DFT-HSE06 gives a Ge vacancy defect in Sr2GeO4 (strontium orthogermanate) (space group Fddd, no. 70) a charge-state transition level (2+/3+) referenced to the VBM of 0.07 eV and a charge-state transition level (1+/2+) referenced to the VBM of 1.50 eV.